amorphous InGaZnO4 with a low mass density of 5.24 g cm⁻³, Zn atom (neighbours O at 1.81, 1.83 and 2.02 Å; nearest metal Ga at 3.02 Å; 2.45 Å from the defect) at an O vacancy (charge +1; the missing O was bonded to 1 Ga and 3 Zn; nearest metals Ga at 1.8 Å, Zn at 2.5 Å, Zn at 2.5 Å, Zn at 2.7 Å and Zn at 3.7 Å) by LAK on r2SCAN geometries (remark: a learned potential made the glass; this form is never the stable one in HSE06) => net s spin on the atom (in its PAW sphere) -0.003 electrons, net p spin on the atom (in its PAW sphere) 0.003 electrons, net d spin on the atom (in its PAW sphere) 0.012 electrons
hydroxylated α-cristobalite SiO2(101) (single silanols, 4.9 OH/nm²), O atom (in Cl4HOSi2; bonded to H and Si; accepting an H bond from O, donating an H bond to O) of the adsorbed product of the step O-Si(SiCl3)Cl2* + H2O → O-Si(SiCl3)Cl(OH)* + HCl (earlier: Si2Cl6 binds at O-H and loses Cl as HCl; SiCl3 = trichlorosilyl), adsorbed at a surface density of 0.61 × 10¹⁴ per cm² by HSE06 ΔSCF on r2SCAN+rVV10 geometries (remark: its lab check passed, but had no case like this; the product may have lower forms) => core-level O 1s binding energy (from the vacuum level of the adsorbate-free surface, calibrated to one measured line) 538.47 eV, core-level O 1s binding-energy shift (relative to the substrate's own line) 0.52 eV